Within HSE06, a (11-20) slab of NaLuSe2 in R-3m, rhombohedral (10.0 Å film) is found to have a conduction band minimum below the vacuum level of 2.6 eV.

Within HSE06, a (110) slab of SnGe3 in Pmm2, orthorhombic (10.6 Å film, hydrogen-capped) is found to have a conduction band minimum below the vacuum level of 3.4 eV.

A freestanding sheet of Y2CI2 in P-3m1, trigonal (2 layers) was studied in r2SCAN+D3(BJ), where its conduction band minimum below the vacuum level equals 4.5 eV.

Within TM, the (001) surface of Ca3InN3 in Cmcm (12.5 Å film) is found to have a conduction band minimum below the vacuum level of 3.3 eV.

Within LDA, a (11-20) slab of LiAuC2 in P-6m2, hexagonal (16.9 Å film) is found to have a conduction band minimum below the vacuum level of 5.0 eV.

A (11-20) slab of Mg2Cd3S3Te2 in R3m, rhombohedral (8.5 Å film) was studied in r²SCAN, where its conduction band minimum below the vacuum level equals 3.7 eV.

A (110) slab of Ra2LaOsO6 in Fm-3m, cubic (9.1 Å film) was studied in HSE06 (remark: not the ground state; doubtful), where its conduction band minimum below the vacuum level equals 3.5 eV.

Within optB88-vdW, a (110) film of Cs2NaScH6 (about 9 Å thick) is found to have a conduction band minimum below the vacuum level of 2.5 eV.

The (001) surface of SrSnF6 in Fm-3m (17.5 Å film) was studied in PBEsol+D3(BJ), where its conduction band minimum below the vacuum level equals 4.2 eV.

A freestanding sheet of ZrTiI4 in Cm, monoclinic (2 layers) was studied in r2SCAN+D3(BJ) (remark: doubtful), where its conduction band minimum below the vacuum level equals 4.0 eV.

Within r²SCAN, the (11-20) surface of CdHg4Se2Te3 in R3m (4.5 Å film) is found to have a conduction band minimum below the vacuum level of 3.8 eV.

A (010) slab of Pb4SnS2Se3 in Cm, monoclinic (4.2 Å film) was studied in r²SCAN, where its conduction band minimum below the vacuum level equals 3.1 eV.